DFT results

compound  symmetry  system  method  remark  result  experiment
VSe2  -  two-dimensional structure, constrained to the SnSe2 lattice  PBE  -  N(E) within ~0.2 eV of EF 1.302 states/eV per atom; spin polarisation near the Fermi level 91.47 %; maximum spin magnetic moment on a single atom 1.444 μB  -
CoAg2Cu  Pmm2  at 3 GPa  WC  -  N(E) within ~0.2 eV of EF 0.923 states/eV per atom; spin polarisation near the Fermi level -66.47 %; maximum spin magnetic moment on a single atom 1.627 μB  -
FeCo2  P-3m1  -  PBE  -  N(E) within ~0.2 eV of EF 0.984 states/eV per atom; average vF 3.062 10⁵ m/s; spin polarisation near the Fermi level -60.09 %; maximum spin magnetic moment on a single atom 2.434 μB  -
In2GaSb3  No. 156  (0001) in-plane biaxial strain of +3%  PBE  doubtful  N(E) within ~0.2 eV of EF 0.045 states/eV per atom  -
TiCl2  P-3m1  at 1.5 GPa  r2SCAN  -  N(E) within ~0.2 eV of EF 0.625 states/eV per atom  -
Cu  -  -  PBE  -  N(E) within ~0.2 eV of EF 0.309 states/eV per atom; average vF 10.76 10⁵ m/s; polycrystalline shear modulus in the Voigt-Reuss-Hill approximation 51.52 GPa; Hill Young's modulus EH 138.1 GPa; elastic modulus C11 181.7 GPa; elastic modulus C12 125.7 GPa  shear modulus = 45.5 GPa (polycrystal, 291 K, worked, oscillation method), Young's modulus = 117 GPa (fcc), C11 = 168.3 GPa (fcc), C12 = 121.4 GPa (A1, single crystal, 298 K, adiabatic)
GeZnTe2  I4/mcm  -  PBEsol  -  N(E) within ~0.2 eV of EF 0.401 states/eV per atom  -
cubic δ-Bi2O3  -  -  TPSS  doubtful  N(E) within ~0.2 eV of EF 0.359 states/eV per atom  -
Pd3Au3Sn2  Pmm2  -2.4% biaxial strain in the (001) plane, other dimensions held  PBEsol  -  N(E) within ~0.2 eV of EF 0.392 states/eV per atom; strain energy 22.55 meV atom⁻¹; mean in-plane stress (negative in compression) -9.225 GPa  -
MnNBr  No. 65  under an applied pressure of 6 GPa  r2SCAN  -  N(E) within ~0.2 eV of EF 0.239 states/eV per atom; spin polarisation near the Fermi level 95.25 %; maximum spin magnetic moment on a single atom 3.213 μB  -
NbBSi2  R3m  -1.5% biaxial strain in the (0001) plane  PBEsol  -  N(E) within ~0.2 eV of EF 0.387 states/eV per atom; average vF 5.502 10⁵ m/s; strain energy 5.974 meV atom⁻¹; mean in-plane stress (negative in compression) -4.548 GPa  -
MoRe  Cmm2  at 6 GPa  PBEsol  -  N(E) within ~0.2 eV of EF 0.897 states/eV per atom  -
GeSc2Se2Te2  No. 160  -  PBE+D3(BJ)  -  N(E) within ~0.2 eV of EF 0.795 states/eV per atom  -
La2MoN2O2  No. 187  -  LAK  -  N(E) within ~0.2 eV of EF 0.120 states/eV per atom; maximum spin magnetic moment on a single atom 1.247 μB  -
MoTe2  -  two-dimensional structure, +3% in-plane biaxial strain  revPBE  doubtful  N(E) within ~0.2 eV of EF 0.231 states/eV per atom  -
tetrataenite (NiFe)  -  -  WC  -  N(E) within ~0.2 eV of EF 0.647 states/eV per atom; average vF 4.450 10⁵ m/s; spin polarisation near the Fermi level -40.93 %; maximum spin magnetic moment on a single atom 2.615 μB  Fe0.5Ni0.5 (alloy, Fm-3m): ordered moment = 2.54 μB (single crystal, for Fe, 300 K, disordered, neutron scattering)